First-principles data

Task: estimate the r²SCAN+rVV10 result for rhombohedral Al$_2$O$_3$(0001) covered by MoP(10$\bar{1}$1).
Answer: shortest distance across 2.40 Å and interface dipole 0.440 eV

Task: estimate the r²SCAN+rVV10 result for HfSe$_2$(0001) covered by Pt(111).
Answer: shortest distance across 2.49 Å and interface dipole 0.672 eV

Q: What does r²SCAN+rVV10 give for BeS(110) covered by Pt(110)?
A: The shortest distance across is 2.26 Å and the interface dipole is 0.214 eV.

Task: estimate the r²SCAN+rVV10 result for Pnma Sr3SiO(100) on P41212 SiO2(100).
Answer: shortest distance across 2.29 Å

Q: What does r²SCAN+rVV10 give for Si(100) covered by LaCuOS(001), lattice match 2?
A: The shortest distance across is 2.36 Å and the interface dipole is -1.16 eV.

Task: estimate the r²SCAN+rVV10 result for Fm-3m HfN(100) on Fd-3m Ca2Ta2O7(100).
Answer: shortest distance across 1.99 Å and interface dipole -1.13 eV

Task: estimate the r²SCAN+rVV10 result for BaSi$_2$O$_5$(100) covered by MgAu(111).
Answer: shortest distance across 1.96 Å and interface dipole 2.83 eV

Task: estimate the r²SCAN+rVV10 result for AlPO$_4$(0001) covered by rhombohedral Ga$_2$O$_3$(0001).
Answer: shortest distance across 1.74 Å and interface dipole -2.39 eV

Q: What does r²SCAN+rVV10 give for tetragonal PbTiO$_3$(100) covered by TaO$_2$(110)?
A: The shortest distance across is 1.88 Å and the interface dipole is 0.202 eV.

Q: What does r²SCAN+rVV10 give for GaAs(110) covered by Ru$_2$Si(100)?
A: The shortest distance across is 2.36 Å and the interface dipole is -0.373 eV.

Q: What does r²SCAN+rVV10 give for Pbam Ru5Si3(010) on R-3c LaAlO3(01-12)?
A: The shortest distance across is 2.00 Å.

Task: estimate the r²SCAN+rVV10 result for cubic PbTiO$_3$(110) covered by CuInS$_2$(110).
Answer: shortest distance across 2.21 Å and interface dipole 1.15 eV

Q: What does r²SCAN+rVV10 give for CaMg$_2$As$_2$(0001) covered by Ag(111), lattice match 2?
A: The shortest distance across is 2.70 Å and the interface dipole is 1.35 eV.

Q: What does r²SCAN+rVV10 give for PdS(001) covered by Bi(01$\bar{1}$2)?
A: The shortest distance across is 2.59 Å and the interface dipole is -1.38 eV.

Task: estimate the r²SCAN+rVV10 result for tetragonal ZrO$_2$(001) covered by TaAs(001).
Answer: shortest distance across 2.02 Å and interface dipole 0.529 eV

Q: What does r²SCAN+rVV10 give for P63/mmc C(0001) on F-43m BeSe(100), fit 3?
A: The shortest distance across is 3.37 Å and the interface dipole is -0.432 eV.